Computed values

According to r²SCAN, substitutional P on the N site (P_N) in Ta2CN (P-3m1, #164) (1 in 8) has an a-axis length of 3.049 Å, a c lattice constant of 11.54 Å, an avg. dopant–NN distance (6 neighbors) of 2.418 Å and a ΔV_atom/V_atom of 3.093 %.

According to PBEsol, Nb2FeGa3 (P6_3/mmc, #194) has an a-axis length of 5.028 Å, a c lattice constant of 7.845 Å, a mass per unit volume of 8.717 g/cm^3, a mean distance to the closest neighbouring atom of 2.588 Å and a minimum distance between any two atoms of 2.447 Å.

At the r²SCAN level, Ru6GeSi5 (Pmmm, #47) shows an a-axis length of 2.928 Å, a b of 5.862 Å and a c lattice constant of 8.787 Å.

At the r²SCAN level, fergusonite lutetium orthotantalate (C2/c, #15) shows an a-axis length of 6.933 Å, a b of 10.85 Å and a c lattice constant of 5.036 Å.

According to r²SCAN, PtAu2 (I4/mmm, #139) has an a-axis length of 2.885 Å and a c lattice constant of 12.03 Å.

At the PBEsol level, substitutional Zn on the Co site (Zn_Co) in La3Co2Sn7 (P2/m, #10) (1 in 4) shows an a-axis length of 4.601 Å, a b of 4.580 Å, a c lattice constant of 13.99 Å, an avg. dopant–NN distance (5 neighbors) of 2.656 Å and a ΔV_atom/V_atom of 1.681 %.

According to r²SCAN, substitutional Rh on the Co site (Rh_Co) (next to 9 Co and 3 Fe) in Fe2Co3Ni2 (R3m, #160) (8.33% Rh) has an a-axis length of 2.504 Å, a c lattice constant of 43.23 Å, an avg. dopant–NN distance (12 neighbors) of 2.527 Å and a ΔV_atom/V_atom of 1.602 %.

According to r²SCAN, substitutional Cu on the Pd site (Cu_Pd) (site 2 of 4) in LaY2Pd9 (P4/mmm, #123) (1 in 18) has an a-axis length of 4.119 Å, a c lattice constant of 12.38 Å, an avg. dopant–NN distance (12 neighbors) of 2.885 Å and a ΔV_atom/V_atom of -0.593 %.

According to r²SCAN, NbRhNi8Al2 (P4/mmm, #123) has an a-axis length of 3.640 Å and a c lattice constant of 10.52 Å.

According to PBEsol, La4PdZn (P4/mcc, #124) has an a-axis length of 7.395 Å and a c lattice constant of 6.041 Å.

At the r²SCAN level, Al5P2Sb3 (I-4m2, #119) shows an a-axis length of 4.164 Å and a c lattice constant of 29.50 Å.

At the r²SCAN level, substitutional In on the Hf site (In_Hf) in OII-hafnium(IV) oxide (1 in 8) shows an a-axis length of 5.577 Å, a b of 3.335 Å, a c lattice constant of 6.480 Å, an avg. dopant–NN distance (9 neighbors) of 2.356 Å and a ΔV_atom/V_atom of 1.394 %.

At the r²SCAN level, substitutional Si on the As site (Si_As) (site 1 of 2) in InGa5P3As3 (Pmm2, #25) (1 in 6) shows an a-axis length of 3.972 Å, a b of 11.97 Å, a c lattice constant of 5.623 Å, an avg. dopant–NN distance (4 neighbors) of 2.390 Å and a ΔV_atom/V_atom of -0.262 %.

At the r²SCAN level, Zn4STe3 (Cm, #8) shows an a-axis length of 13.90 Å, a b of 4.206 Å, a c lattice constant of 7.267 Å and a β (conventional cell) of 100.2 °.

At the r²SCAN level, substitutional vanadium on the Hf site in HfPtZn (P-62m, #189) (11.1% V) shows an a-axis length of 7.195 Å, a c lattice constant of 3.371 Å, an avg. dopant–NN distance (11 neighbors) of 2.844 Å and a ΔV_atom/V_atom of -1.466 %.

According to r²SCAN, C substituting for Si in Ti5Si3 (P63/mcm) (1 in 12) has an a-axis length of 7.384 Å, a c lattice constant of 5.089 Å, an avg. dopant–NN distance (11 neighbors) of 2.637 Å and a ΔV_atom/V_atom of -2.256 %.

According to r2SCAN+rVV10, V substituting for Ta (site 1 of 2) in MnTa2S4Se2 (P3m1) (1 in 8) (remark: not the ground state) has an a-axis length of 3.342 Å, a c lattice constant of 18.99 Å, an avg. dopant–NN distance (6 neighbors) of 2.441 Å and a ΔV_atom/V_atom of -0.514 %.

According to r²SCAN, Ni4AuAl3 (P4/mmm, #123) has an a-axis length of 3.908 Å and a c lattice constant of 6.431 Å.

At the PBEsol level, Fe2Co2Pd (I4/mmm, #139) shows an a-axis length of 2.783 Å, a c lattice constant of 15.13 Å, a mass per unit volume of 9.522 g/cm^3, a mean distance to the closest neighbouring atom of 2.421 Å and a minimum distance between any two atoms of 2.371 Å.

According to r²SCAN, Zn substituting for Cu in RhCuSe4 (P2/m) (1 in 4) has an a-axis length of 4.948 Å, a b of 3.656 Å, a c lattice constant of 6.901 Å, an avg. dopant–NN distance (4 neighbors) of 2.497 Å and a ΔV_atom/V_atom of 0.541 %.

At the r²SCAN level, substitutional Mg on the In site (Mg_In) in Ca2Zn2In (P4/mbm, #127) (1 in 6) shows an a-axis length of 7.683 Å, a c lattice constant of 4.138 Å, an avg. dopant–NN distance (4 neighbors) of 3.025 Å and a ΔV_atom/V_atom of 0.525 %.

According to HSE06, NaC4N3 (P-1) has an a-axis length of 3.834 Å, a b of 7.770 Å and a c lattice constant of 9.266 Å.

At the r²SCAN level, Fe substituting for V (site 1 of 3) in TaV3Ga2C2 (P3m1) (16.7% Fe) shows an a-axis length of 2.983 Å, a c lattice constant of 12.80 Å, an avg. dopant–NN distance (3 neighbors) of 1.999 Å and a ΔV_atom/V_atom of -0.929 %.

According to r²SCAN, substitutional Si on the P site (Si_P) in RbGaP (C2/m, #12) (1 in 12) has an a-axis length of 10.64 Å, a b of 4.016 Å, a c lattice constant of 8.415 Å, an avg. dopant–NN distance (3 neighbors) of 2.476 Å and a ΔV_atom/V_atom of 1.303 %.